{"formula": "product complex of the gas-phase ligand exchange V(N(CH3)2)4 + AlCl3 → V(N(CH3)2)3Cl + Al(N(CH3)2)Cl2", "case": "doublet", "xc": "ωB97X-D3(BJ)", "length of the V–N bond that is cleaved in the reaction [angstrom]": 2.21, "MBO(V–N) for the bond broken during the reaction": 0.44, "length of the Al–Cl bond that is cleaved in the reaction [angstrom]": 4.64, "MBO(Al–Cl) for the bond broken during the reaction": 0.00, "distance between the V and Cl atoms that become bonded in the reaction [angstrom]": 2.31, "vanadium-chlorine bond order from Mayer analysis for the bond that the reaction forms": 1.04}
{"formula": "product complex of the gas-phase ligand exchange V(N(CH3)2)4 + SiH2Cl2 → V(N(CH3)2)3Cl + SiH2ClN(CH3)2", "case": "doublet", "xc": "ωB97X-D3(BJ)", "length of the V–N bond that is cleaved in the reaction [angstrom]": 4.19, "MBO(V–N) for the bond broken during the reaction": 0.00, "length of the Si–Cl bond that is cleaved in the reaction [angstrom]": 4.13, "MBO(Si–Cl) for the bond broken during the reaction": 0.00, "distance between the V and Cl atoms that become bonded in the reaction [angstrom]": 2.23, "vanadium-chlorine bond order from Mayer analysis for the bond that the reaction forms": 0.94}